Simulation summary

Calculations on a substitutional Al impurity at the Si site (site 2 of 2) in tetragonal CaZrIr₄Si₄ [P4/mmm, #123] (sublattice concentration 1/16) with r²SCAN yield a substitution energy of 0.51 eV.

With SevenNet-l3i5 (machine-learned potential), we obtain for a substitutional In impurity at the Hf site in tetragonal BaHfN₂ [P4/nmm, #129] (sublattice concentration 1/8) a substitution energy of 4.84 eV.